Simulation summary

At the Boltzmann equation in r2SCAN level, Rh₅CsS₈ (C2/m) (temperature: 300) shows an orientation-averaged phonon thermal conductivity at 300 K from r²SCAN Boltzmann transport calculations of 3.14 W/mK, a 300 K lattice thermal conductivity (LTC) in the lowest-κ direction from r2SCAN Boltzmann transport calculations of 1.61 W/mK, a κL,max/κL,min at 300 K (r2SCAN, BTE) of 3.51, a r2SCAN BTE mode-averaged phonon linewidth normalized by frequency at 300 K of 2.04 % and a wave-like tunneling fraction of the lattice thermal conductivity at 300 K from the Boltzmann transport equation with r2SCAN of 5.20 %.